Computed values

Compound  Space group  System  Theory  Remark  Result
(11-20)-oriented Al2ZnAu2La surface  P-3m1  8.8 Å film  r²SCAN+SOC  doubtful  near-Fermi-level density of states (DOS, window half-width ≈ 0.2 eV) 0.508 states/eV per atom
(100)-oriented NiMnP surface  P4/nmm  8.4 Å film  DFT-r2SCAN  -  near-Fermi-level density of states (DOS, window half-width ≈ 0.2 eV) 0.554 states/eV per atom; spin polarisation of the electronic states near the Fermi level -4.02 %; largest local spin magnetic moment μ_spin 3.921 μ_B
(110)-oriented Pt2RuSc3 surface  P4/mmm  9.3 Å film  DFT-HSE06  doubtful  near-Fermi-level density of states (DOS, window half-width ≈ 0.2 eV) 0.383 states/eV per atom
(001)-oriented CoIr6Ru5 surface  Immm  17.0 Å film  r²SCAN+rVV10  -  near-Fermi-level density of states (DOS, window half-width ≈ 0.2 eV) 0.979 states/eV per atom; spin polarisation of the electronic states near the Fermi level -11.61 %; largest local spin magnetic moment μ_spin 2.019 μ_B
(11-20)-oriented CuAgCo2 surface  R-3m  6.5 Å film  DFT-PBEsol  -  near-Fermi-level density of states (DOS, window half-width ≈ 0.2 eV) 0.991 states/eV per atom; spin polarisation of the electronic states near the Fermi level -70.00 %; largest local spin magnetic moment μ_spin 1.847 μ_B
SnIn6Ba2  P-3m1  -  SG4  -  near-Fermi-level density of states (DOS, window half-width ≈ 0.2 eV) 0.559 states/eV per atom
dicalcium cuprate (Ca2CuO3)  Immm  (100) face, 9.7 Å film  HSEsol  -  near-Fermi-level density of states (DOS, window half-width ≈ 0.2 eV) 0.177 states/eV per atom
Co3RhIr2  P3m1  -  SOGGA  -  near-Fermi-level density of states (DOS, window half-width ≈ 0.2 eV) 1.184 states/eV per atom; spin polarisation of the electronic states near the Fermi level -28.12 %; largest local spin magnetic moment μ_spin 1.738 μ_B
VHf4N4  I4/m  -  r²SCAN+SOC  -  near-Fermi-level density of states (DOS, window half-width ≈ 0.2 eV) 0.358 states/eV per atom
LaIrRhAs2  P4/nmm  (100) surface, 6.5 Å film  DFT-r2SCAN  -  near-Fermi-level density of states (DOS, window half-width ≈ 0.2 eV) 0.626 states/eV per atom
Cu3Si2  R-3m  (10-11) surface, 4.6 Å film  DFT-PBEsol  doubtful  near-Fermi-level density of states (DOS, window half-width ≈ 0.2 eV) 0.318 states/eV per atom
NbMo2S2Se4  Cm  sheet, 1 layer  DFT (LDA)  -  near-Fermi-level density of states (DOS, window half-width ≈ 0.2 eV) 0.462 states/eV per atom
Y2Pd2Al  P4/mbm  (101) surface, 11.7 Å film  SCAN+rVV10  -  near-Fermi-level density of states (DOS, window half-width ≈ 0.2 eV) 0.625 states/eV per atom
(101)-oriented W4VSi3 surface  I4/mcm  6.4 Å film  DFT-r2SCAN  -  near-Fermi-level density of states (DOS, window half-width ≈ 0.2 eV) 0.713 states/eV per atom
gamma-LiFeO2  I41/amd  (001) surface, 6.1 Å film  DFT-PBEsol  -  near-Fermi-level density of states (DOS, window half-width ≈ 0.2 eV) 0.408 states/eV per atom; spin polarisation of the electronic states near the Fermi level -43.71 %; largest local spin magnetic moment μ_spin 3.515 μ_B
(10-10)-oriented In3PdCa3Ge2 surface  P-62m  6.3 Å film  DFT-HSE06  -  near-Fermi-level density of states (DOS, window half-width ≈ 0.2 eV) 0.629 states/eV per atom
Y3PdAg2  P-3m1  (11-20) surface, 5.0 Å film  HSEsol  doubtful  near-Fermi-level density of states (DOS, window half-width ≈ 0.2 eV) 0.796 states/eV per atom
IrTiSc  P-62m  -  DFT-HSE06  -  near-Fermi-level density of states (DOS, window half-width ≈ 0.2 eV) 0.821 states/eV per atom
(10-10)-oriented Zr2Ge surface  P-62m  12.8 Å film  DFT (LDA)  -  near-Fermi-level density of states (DOS, window half-width ≈ 0.2 eV) 0.949 states/eV per atom
(10-10)-oriented InCuLu surface  P-62m  12.6 Å film  DFT-HSE06  doubtful  near-Fermi-level density of states (DOS, window half-width ≈ 0.2 eV) 0.462 states/eV per atom
TaAu5  -  (10-10) film, about 13 Å thick ({11-20} on the underlying hexagonal axes), with Cu for the outermost Au  DFT-r2SCAN  -  near-Fermi-level density of states (DOS, window half-width ≈ 0.2 eV) 0.605 states/eV per atom
(110)-oriented RuNb5 surface  P4/mmm  6.8 Å film  DFT-PBEsol  -  near-Fermi-level density of states (DOS, window half-width ≈ 0.2 eV) 1.220 states/eV per atom
VRh3  Pm-3m  (111) surface, 4.3 Å film  DFT-r2SCAN  -  near-Fermi-level density of states (DOS, window half-width ≈ 0.2 eV) 1.308 states/eV per atom
IrMg2Ca  Cmcm  -  DFT-PBEsol  -  near-Fermi-level density of states (DOS, window half-width ≈ 0.2 eV) 0.425 states/eV per atom; shear modulus (VRH average) 30.71 GPa; Young's modulus (Voigt–Reuss–Hill average) 78.09 GPa; polycrystalline Poisson's ratio ν (Hill average) 0.271; aggregate compressional wave velocity V_P 4.255 km s⁻¹; polycrystalline shear wave velocity 2.384 km s⁻¹
(010)-oriented WLuO4 surface  P2/c  16.4 Å film  DFT-r2SCAN  -  near-Fermi-level density of states (DOS, window half-width ≈ 0.2 eV) 0.468 states/eV per atom
(10-10)-oriented GaRhZr surface  P-62m  6.2 Å film  r²SCAN+SOC  -  near-Fermi-level density of states (DOS, window half-width ≈ 0.2 eV) 0.988 states/eV per atom
(101)-oriented MnSrSb2 surface  P4/nmm  4.1 Å film  DFT-HSE06  not the ground state  near-Fermi-level density of states (DOS, window half-width ≈ 0.2 eV) 0.337 states/eV per atom; spin polarisation of the electronic states near the Fermi level -67.40 %; largest local spin magnetic moment μ_spin 4.414 μ_B
(110)-oriented PdCo2Fe3 surface  P4/mmm  3.8 Å film  DFT-HSE06  -  near-Fermi-level density of states (DOS, window half-width ≈ 0.2 eV) 0.346 states/eV per atom; spin polarisation of the electronic states near the Fermi level -47.60 %; largest local spin magnetic moment μ_spin 3.274 μ_B
IrLaGeN  -  (100) slab, about 10 Å thick (on the ordered crystal's own axes)  DFT-PBEsol  -  near-Fermi-level density of states (DOS, window half-width ≈ 0.2 eV) 0.369 states/eV per atom
AlCuZr  P-62m  -  DFT-HSE06  -  near-Fermi-level density of states (DOS, window half-width ≈ 0.2 eV) 0.271 states/eV per atom
Sn6AuNi  R-3  -  r²SCAN+rVV10  -  near-Fermi-level density of states (DOS, window half-width ≈ 0.2 eV) 0.379 states/eV per atom
Ag2Ca3Ge4  C2/m  -  DFT-PBEsol  -  near-Fermi-level density of states (DOS, window half-width ≈ 0.2 eV) 0.387 states/eV per atom